Calculated properties

We ran DFT-PBEsol on RbLaSe2 [P-3m1] and found that its m_h* (harmonic average over directions) is 0.619 mₑ, its polycrystalline shear modulus in the Voigt-Reuss-Hill approximation is 16.95 GPa, its E_VRH is 43.40 GPa, its c11 is 61.37 GPa and its c12 is 24.75 GPa.

When Ag2HgSiS3Se [Cm] is calculated with DFT-r2SCAN, the CBM effective mass is 0.17 mₑ.

We ran DFT-PBEsol on RbSrBi [P4/nmm] and found that its enthalpy of formation is -0.7 eV atom⁻¹.

When TaNb2Se6H3 [Cm] is calculated with HSE06+D3(BJ), the enthalpy of formation is -0.9 eV atom⁻¹.

We ran AFQMC on NaAgC2 [P-6m2] and found that its atomization energy per atom is 4.363 eV atom⁻¹.

We ran PET-MAD-S 1.6 (machine-learned potential) on Ti3MoRu4 [Pmmm] and found that its atomic volume is 15 Å3/atom.

We ran DFT-r2SCAN on SrMnRhP2 [I-4m2] and found that its electronic DOS in a window of about ±0.2 eV centered on the Fermi energy is 0.473 states/eV per atom, its polycrystalline shear modulus in the Voigt-Reuss-Hill approximation is 52.72 GPa, its E_VRH is 132.8 GPa, its c11 is 217.0 GPa, its c12 is 73.69 GPa and its c13 is 58.37 GPa.

When CoGe2 (cobalt digermanide) [Cmce] (under biaxial strain of +1.5% in the (100) plane) is calculated with DFT-PBEsol, the atomic volume is 14 Å3/atom.